According to r²SCAN, RhS$_{14}$V$_7$ (P$\bar{3}$, trigonal) has a formation energy per atom of -1.02 eV/atom.

At the GGA-PBEsol level, NaZr3Pd2N (Fd-3m) shows a formation energy per atom of -0.73 eV/atom.

At the HSE06 level, F$_{12}$GeZn$_5$ (C2/m, monoclinic) shows a formation energy per atom of -2.39 eV/atom.

At the optB86b-vdW level, BiGeTe3 (Cmc21) shows a formation energy per atom of -0.14 eV/atom.

According to r²SCAN, NaO$_3$Re (P2$_1$/m, monoclinic) has a formation energy per atom of -1.84 eV/atom.

According to GGA-PBEsol, Bi$_4$Ge$_3$O$_{12}$ (I$\bar{4}$3d, cubic) has a formation energy per atom of -1.53 eV/atom.

At the GGA-PBEsol level, Ti5Hg3B4CN (P3m1) shows a formation energy per atom of -0.94 eV/atom.

At the r²SCAN+U level, Ba4Mn4MoO3(PO4)(P2O7)3 (P1) shows a formation energy per atom of -2.72 eV/atom.